1. C_N in the TiN(001)–m-HfO$_{2}$(010)–TiN(001) capacitor stack with 7.5 surplus O per nm², in the electrode's outer plane at interface 1, at a site bonded to 5 Ti, 9.4×10¹³ per cm²: PBEsol (remark: one site in one model; not checked against measurements) energy to form the defect with electrons exchanged at the electrode Fermi level and atoms with graphite and free N$_{2}$ molecules 2.60 eV
2. interstitial O in a stack with an a-Ta$_{2}$O$_{5}$ dielectric, TiN(001) top and bottom electrodes and 5.2 extra O per nm², 8.7 Å from the electrode's outer plane at interface 1, in the amorphous Ta2O5, 8.6×10¹³ per cm²: LAK (remark: one site in one model; includes a wider rearrangement of the stack; a lone defect's would differ; only one void was searched; not checked against measurements) formation energy at the metal gate Fermi level, chemical potential from O$_{2}$ molecules -2.93 eV